Computed values

the transition state for diffusion of H into the stepped Ir(211) surface, the most weakly bound atom of an adsorbed layer of 9.6 H atoms/nm² (7 per cell), with the others left on the surface, between its most stable site on the surface and that up to 2.15 Å deep | rev-vdW-DF2 | maximum displacement d_max of any host atom in response to all H in the supercell: 0.15 Å | E_strain of the host lattice (whole cell, due to all H atoms): 0.46 eV
N at a subsurface interstitial site of Cu(100), 1.7 nitrogen atoms per nm², in the most stable of the sites lying up to 2.15 Å under the surface | rev-vdW-DF2 | maximum displacement of the host atoms: 0.31 Å | host strain energy E_strain: 0.54 eV
Ru(0001) with C at the transition state for inward diffusion, C areal density 1.7 nm⁻², path endpoints: lowest-energy subsurface sites ≤ 2.15 Å and 2.15–4.3 Å deep | rev-vdW-DF2 | maximum displacement of the host atoms: 0.26 Å | host strain energy E_strain: 1.78 eV
TS geometry for migration of atomic sulfur into the NiSi(111) surface terminated by both Ni and Si, axes b < a < c, 1.3 S atoms/nm², between its most stable site on the surface and that up to 2.15 Å deep | rev-vdW-DF2 (remark: the saddle leads to a state with a displaced host atom) | maximum displacement of the host atoms: 1.12 Å | host strain energy E_strain: 3.28 eV
the transition state for diffusion of P into the Al-terminated γ-TiAl(110) surface, indices of the four-atom cell, 1.5 P atoms/nm², between its most stable site on the surface and that up to 2.15 Å deep | rev-vdW-DF2 (remark: the saddle leads to a state with a displaced host atom) | maximum displacement of the host atoms: 2.48 Å | host strain energy E_strain: 2.92 eV
Si/NiAl(110) (Al–Ni-terminated surface), Si at its most stable site, 1.4 atoms/nm² | rev-vdW-DF2 | maximum displacement of the host atoms: 0.12 Å | host strain energy E_strain: 0.11 eV
adatom of hydrogen on the (110)-oriented molybdenum surface, weakest-bound of 8 H_ads per cell (14.3 nm⁻²), lowest-energy site, the rest coadsorbed | rev-vdW-DF2 | maximum displacement d_max of any host atom in response to all H in the supercell: 0.08 Å | E_strain of the host lattice (whole cell, due to all H atoms): 0.13 eV
Rh(110) with C at the transition state for inward diffusion, C coverage 1.6 atoms/nm², between the most stable surface site and the most stable subsurface site up to 2.15 Å deep | rev-vdW-DF2 | maximum displacement of the host atoms: 0.79 Å | host strain energy E_strain: 1.18 eV
Si/Al3Ta(110) (Al-terminated surface), Si at its most stable site, 1.4 atoms/nm² | rev-vdW-DF2 (remark: metastable, as a structure with a displaced host atom lies lower) | maximum displacement of the host atoms: 0.35 Å | host strain energy E_strain: 0.36 eV
H at a subsurface interstitial site of Al(111), 2.0 hydrogen atoms per nm², in the most stable of the sites lying up to 2.15 Å under the surface | rev-vdW-DF2 | maximum displacement of the host atoms: 0.27 Å | host strain energy E_strain: 0.17 eV
TS geometry for migration of atomic hydrogen into the Al3Sc(111) surface terminated by both Al and Sc, 10.3 hydrogen adatoms per square nanometer (9 per cell), all left on the surface but the most weakly bound, which is between its best surface site and its best buried site no deeper than 2.15 Å | rev-vdW-DF2 (remark: the saddle leads to a state with another adatom moved) | maximum displacement d_max of any host atom in response to all H in the supercell: 0.32 Å | E_strain of the host lattice (whole cell, due to all H atoms): 0.86 eV
Al/Co-terminated CoAl(110) with F in a subsurface interstitial position, F in its lowest-energy position at 2.15–4.3 Å depth, 1.5 atoms nm⁻² | rev-vdW-DF2 | maximum displacement of the host atoms: 0.46 Å | host strain energy E_strain: 2.01 eV